First-principles data

Crystal, Space group, System, Theory, Result
Cs2Cu2CrTe4, C2/m, -, PBEsol+DMFT, largest lasting moment of a d shell in the paramagnet 3.525 μB; largest instantaneous moment of a d shell 3.716 μB
Sc3HfCo4, Pmmm, -0.75% biaxial strain in the (001) plane, PBEsol+DMFT, largest lasting moment of a d shell in the paramagnet 0.262 μB; largest instantaneous moment of a d shell 1.422 μB; mass enhancement of the quasiparticles 1.497
orthorhombic intermetallic MoRu4Co3, "Cmm2, orthorhombic", pressure: 1.5 GPa, PBEsol+DMFT, largest lasting moment of a d shell in the paramagnet 0.342 μB; largest instantaneous moment of a d shell 1.770 μB; mass enhancement of the quasiparticles 1.422
fcc Co, -, -, PBEsol+DMFT, largest lasting moment of a d shell in the paramagnet 0.623 μB; largest instantaneous moment of a d shell 1.581 μB; mass enhancement of the quasiparticles 2.000
CoRhAs2, P21/m, -, PBEsol+DMFT, largest lasting moment of a d shell in the paramagnet 0.230 μB; largest instantaneous moment of a d shell 1.385 μB; mass enhancement of the quasiparticles 1.318
tetragonal intermetallic CrPt2Ag, "P4/mmm, tetragonal", -, PBEsol+DMFT, largest lasting moment of a d shell in the paramagnet 2.975 μB; largest instantaneous moment of a d shell 3.350 μB
cubic intermetallic MnNi7, "Im-3m, cubic", -, PBEsol+DMFT, largest lasting moment of a d shell in the paramagnet 3.556 μB; largest instantaneous moment of a d shell 3.704 μB
Fe6PtNi, Fm-3m, +2.25% biaxial strain in the (110) plane, PBEsol+DMFT, largest lasting moment of a d shell in the paramagnet 1.854 μB; largest instantaneous moment of a d shell 2.420 μB; mass enhancement of the quasiparticles 4.216
tetragonal intermetallic RuCu3Al5, "I-4m2, tetragonal", under uniaxial strain of -1.2% in the [100] direction, PBEsol+DMFT, largest lasting moment of a d shell in the paramagnet 0.249 μB; largest instantaneous moment of a d shell 1.521 μB; mass enhancement of the quasiparticles 1.144
CrRhGa, P3m1, -, PBEsol+DMFT, largest lasting moment of a d shell in the paramagnet 3.803 μB; largest instantaneous moment of a d shell 3.983 μB
MnFe3Al2, Cmmm, -, PBEsol+DMFT, largest lasting moment of a d shell in the paramagnet 2.027 μB; largest instantaneous moment of a d shell 2.647 μB
monoclinic intermetallic NbAl6, "C2/m, monoclinic", +1.6% axial strain along [001] at fixed cross-section, PBEsol+DMFT, largest lasting moment of a d shell in the paramagnet 0.086 μB; largest instantaneous moment of a d shell 1.736 μB; mass enhancement of the quasiparticles 1.038
trigonal hafnium zirconium vanadium nitride (Hf3Zr2VN6), "P3m1, trigonal", (0001)-plane biaxial strain: -1%, PBEsol+DMFT, largest lasting moment of a d shell in the paramagnet 0.622 μB; largest instantaneous moment of a d shell 1.829 μB; mass enhancement of the quasiparticles 1.254
cubic ordered Nb3In0.5Ga0.5, "Pm-3, cubic", under uniaxial strain of +1.2% in the [111] direction, PBEsol+DMFT, largest lasting moment of a d shell in the paramagnet 0.202 μB; largest instantaneous moment of a d shell 1.746 μB; mass enhancement of the quasiparticles 1.140
triclinic MgCoCl3I, "P1, triclinic", -, PBEsol+DMFT, largest lasting moment of a d shell in the paramagnet 2.855 μB; largest instantaneous moment of a d shell 2.881 μB
hexagonal barium ruthenium oxide (BaRuO3), "P6_3mc, hexagonal", (10-10)-plane biaxial strain: -3%, PBEsol+DMFT, largest lasting moment of a d shell in the paramagnet 0.857 μB; largest instantaneous moment of a d shell 1.647 μB; mass enhancement of the quasiparticles 2.188
ScCr2Ge2, I4/mmm, "-1.5% biaxial strain in the (001) plane, other dimensions held", PBEsol+DMFT, largest lasting moment of a d shell in the paramagnet 2.176 μB; largest instantaneous moment of a d shell 2.880 μB
C8H12Cl4N4O2V2, P-1, at 2 GPa, PBEsol+DMFT, largest lasting moment of a d shell in the paramagnet 1.015 μB; largest instantaneous moment of a d shell 1.668 μB
orthorhombic cesium rhodium nickel sulfide (Cs2Rh2NiS4), "Cmcm, orthorhombic", -, PBEsol+DMFT, largest lasting moment of a d shell in the paramagnet 0.545 μB; largest instantaneous moment of a d shell 1.262 μB
tetragonal hafnium niobium oxide (HfNbO4), "P-42_1m, tetragonal", -, PBEsol+DMFT, largest lasting moment of a d shell in the paramagnet 0.678 μB; largest instantaneous moment of a d shell 1.488 μB; mass enhancement of the quasiparticles 1.948
tetragonal intermetallic V2Fe3Al, "P4/mmm, tetragonal", -, PBEsol+DMFT, largest lasting moment of a d shell in the paramagnet 0.686 μB; largest instantaneous moment of a d shell 1.828 μB; mass enhancement of the quasiparticles 1.658
tetragonal scandium titanium nitride (ScTiN2), "P4/mmm, tetragonal", in the unit cell of ScZrN2, PBEsol+DMFT, largest lasting moment of a d shell in the paramagnet 0.131 μB; largest instantaneous moment of a d shell 1.405 μB; mass enhancement of the quasiparticles 1.224
rhombohedral zinc silver manganese oxide (ZnAg2Mn2O6), "R-3, rhombohedral", -, PBEsol+DMFT, largest lasting moment of a d shell in the paramagnet 2.976 μB; largest instantaneous moment of a d shell 3.171 μB
corundum-type Ti2O3, -, +3% axial strain along [1-100] at fixed cross-section, PBEsol+DMFT, largest lasting moment of a d shell in the paramagnet 0.178 μB; largest instantaneous moment of a d shell 1.325 μB; mass enhancement of the quasiparticles 1.379
Ni3Co2, Cmmm, -, PBEsol+DMFT, largest lasting moment of a d shell in the paramagnet 0.960 μB; largest instantaneous moment of a d shell 1.656 μB; mass enhancement of the quasiparticles 2.387
hexagonal strontium nickel oxide (SrNiO3), "P6_3mc, hexagonal", (11-20)-plane biaxial strain: -1.5%, PBEsol+DMFT, largest lasting moment of a d shell in the paramagnet 0.000 μB; largest instantaneous moment of a d shell 1.174 μB
V5S8, C2/m, +1.5% biaxial strain in the (100) plane, PBEsol+DMFT, largest lasting moment of a d shell in the paramagnet 2.120 μB; largest instantaneous moment of a d shell 2.501 μB; mass enhancement of the quasiparticles 2.449
monoclinic cobalt nickel selenide (CoNi2Se4), "C2/m, monoclinic", (010)-plane biaxial strain: +0.5%, PBEsol+DMFT, largest lasting moment of a d shell in the paramagnet 0.241 μB; largest instantaneous moment of a d shell 1.432 μB; mass enhancement of the quasiparticles 1.364
orthorhombic zirconium nickel germanide (Zr3Ni4Ge4), "Immm, orthorhombic", (001)-plane biaxial strain: +2.4%, PBEsol+DMFT, largest lasting moment of a d shell in the paramagnet 0.051 μB; largest instantaneous moment of a d shell 1.006 μB; mass enhancement of the quasiparticles 1.178
Fe7Sn, I4/mmm, -, PBEsol+DMFT, largest lasting moment of a d shell in the paramagnet 2.341 μB; largest instantaneous moment of a d shell 2.605 μB
monoclinic rubidium chromium selenide (RbCrSe2), "C2/c, monoclinic", -, PBEsol+DMFT, largest lasting moment of a d shell in the paramagnet 2.233 μB; largest instantaneous moment of a d shell 2.842 μB
cubic lithium lutetium palladium germanide (LiLuPdGe), "F-43m, cubic", -, PBEsol+DMFT, largest lasting moment of a d shell in the paramagnet 0.028 μB; largest instantaneous moment of a d shell 0.779 μB